Simulation summary

the transition state of the gas-phase protolysis B(CH3)3 + PH3 → CH3B(CH3)PH2 + CH4, singlet path; ωB97X-D3(BJ); bond-breaking B···C distance: 1.77 Å; Mayer bond order of the breaking B–C bond: 0.76; bond-breaking H···P distance: 1.77 Å; Mayer bond order of the breaking H–P bond: 0.38; forming B–P bond length: 2.09 Å; B–P Mayer bond order (forming bond): 0.71